Simulation summary

With RPBE + transition-state theory with a kT/h prefactor, we obtain for a Si dangling bond backed by two O and one Si near the SiO<sub>2</sub>/Si(110) interface (1.4 Å into the amorphous SiO2 from interface 1, total charge 0, reaction: Si• + HCl → Si-Cl + H) (remark: one path at one site in one model; not checked against measurements) a log10(k<sub>f</sub>/s⁻¹) with zero-point energy correction at 125 °C of 8.3, a log10(k<sub>f</sub>/s⁻¹) with zero-point energy correction at 400 °C of 10.4, a decadic logarithm of the ZPVE-corrected rate constant of the reverse reaction in s⁻¹ at 125 °C of 8.0 and a decadic logarithm of the ZPVE-corrected rate constant of the reverse reaction in s⁻¹ at 400 °C of 10.3.
Calculations on an unsaturated bond on a C atom bonded to three Si atoms, close to the interface of SiO<sub>2</sub> on the polar faces of 4H-SiC, model 2 (0.8 Å into the 4H-SiC from interface 2, the C face, (000-1), of 4H-SiC against SiO2, total charge 0, reaction: C• + H2 → C-H + H) with LC-ωPBE + transition-state theory with a kT/h prefactor (remark: one path at one site in one model; the same calculation in HSE06 missed its lab check) yield a log10(k<sub>f</sub>/s⁻¹) with zero-point energy correction at 125 °C of 0.7, a log10(k<sub>f</sub>/s⁻¹) with zero-point energy correction at 400 °C of 5.9, a decadic logarithm of the ZPVE-corrected rate constant of the reverse reaction in s⁻¹ at 125 °C of 1.2 and a decadic logarithm of the ZPVE-corrected rate constant of the reverse reaction in s⁻¹ at 400 °C of 6.2.